Calculated properties

Ag2AuTeSe3Br [Cm] / SCAN (remark: doubtful: it includes the strain energy of another functional's geometry) / ΔE_mix vs. R3m Ag₃TeSe₃Br and R3m Au₃TeSe₃Br: -7.694 meV atom⁻¹